Simulation summary

Q: What does r²SCAN give for tantalum nitride (TaN) (Fm-3m, #225) (in tension along [100], other stresses relaxed) (remark: in r2SCAN the structure is unstable, or nearly so, even before it's strained)?
A: The d_min(Ta–N) at peak stress (neighbor pairs of the unstrained lattice) is 2.15 Å and the max. Ta-N interatomic distance at max. stress (zero-strain neighbor list) is 2.45 Å.